compound & case & functional & remark & result \\
\hline
InSb (F-43m) with S on 3.12% of the Sb sites (4.5×10²⁰ cm⁻³) & periodic array of neutral dopants, at the undoped r2SCAN+rVV10 lattice, no spin-orbit coupling & r²SCAN & not checked against measurements & Fermi energy referenced to the CBM (RBA, dopant-free host, same electron density) 0.942 eV; DOS(E$_{F}$) of the pristine host under equivalent rigid-band electron doping 2.6e+21 per eV per cm³ \\
Cl:CdSe in the wurtzite (P6₃mc) structure at [Cl] = 4.9×10²⁰ cm⁻³, i.e. 2.78% of the Se sites & periodically repeated neutral impurity, at the pure host's r2SCAN+rVV10 lattice constants, SOC not included & LAK on r2SCAN geometries & not checked against measurements & electron Fermi energy (E$_{F}$ − E$_{c}$) with the donors replaced by host atoms and their electrons compensated by jellium 1.017 eV \\
I-doped 2H-MoTe$_{2}$ (P63/mmc) with 1% of Te sites substituted (2.6×10²⁰ cm⁻³) & bulk layered material, ordered neutral dopants, lattice constants fixed at pristine r2SCAN+rVV10 values, SOC neglected & TASK on r2SCAN+rVV10 geometries & not checked against measurements; the sampled k-points may miss some valleys & electron Fermi energy (E$_{F}$ − E$_{c}$) with the donors replaced by host atoms and their electrons compensated by jellium 0.048 eV \\
Sb-substituted cubic SrTiO$_{3}$ (Pm-3m) ([Sb] = 2.1×10²¹ cm⁻³, 12.5% of Ti sites) & periodic charge-neutral doping, pristine r2SCAN lattice constants, SOC not included & TASK on r2SCAN geometries & not checked against measurements; forms that distort the whole host were lower & electron Fermi energy (E$_{F}$ − E$_{c}$) with the donors replaced by host atoms and their electrons compensated by jellium 0.210 eV \\
Zn$_{2}$SnO$_{4}$ (P$_{4122}$) with substitutional F_O on 1.56% of O sites, 7.7×10²⁰ /cm³ & ordered neutral dopants, site coordinated by 3 Zn + 1 Sn, undoped-host r2SCAN lattice, point symmetry 1, no SOC & r²SCAN & not checked against measurements; another form is close in energy, and other methods may prefer it & Fermi energy referenced to the CBM (RBA, dopant-free host, same electron density) 0.966 eV; DOS(E$_{F}$) of the pristine host under equivalent rigid-band electron doping 1.5e+21 per eV per cm³ \\
C-substituted InN (P63mc, In-site dopant fraction 1.39%, dopant density 4.5×10²⁰ cm⁻³) & dopants neutral and periodically arranged, cell fixed at undoped r2SCAN, Wyckoff site symmetry m, no SOC & TASK on r2SCAN geometries & not checked against measurements & Fermi energy referenced to the CBM (RBA, dopant-free host, same electron density) 1.173 eV; DOS(E$_{F}$) of the pristine host under equivalent rigid-band electron doping 9.7e+20 per eV per cm³ \\
GaSb:Ge (F-43m, [Ge] = 1.1×10²¹ cm⁻³, 6.25% of the Ga sublattice) & periodically repeated neutral impurity, at the pure host's r2SCAN+rVV10 lattice constants, SOC not included & TASK on r2SCAN geometries & not checked against measurements; the sampled k-points may miss some valleys & electron Fermi energy (E$_{F}$ − E$_{c}$) with the donors replaced by host atoms and their electrons compensated by jellium 0.682 eV \\
InGaZnO$_{4}$ (space group R3m) with 4% Sn substitution on the Zn sublattice (4.9×10²⁰ cm⁻³) & non-SOC calculation, crystal with distinct Ga and Zn layers, ordered array of charge-neutral dopants, undoped lattice constants from r2SCAN & TASK on r2SCAN geometries & not checked against measurements & Fermi energy referenced to the CBM (RBA, dopant-free host, same electron density) 1.051 eV; DOS(E$_{F}$) of the pristine host under equivalent rigid-band electron doping 1.7e+21 per eV per cm³ \\